Simulation summary

1. Sc6NiPd2Zn3 in Cmmm: AM05 (remark: doubtful: it includes the strain energy of another functional's geometry) energy of mixing from Sc2PdZn and Sc2NiZn in the P4/mmm structure 5.802 meV/atom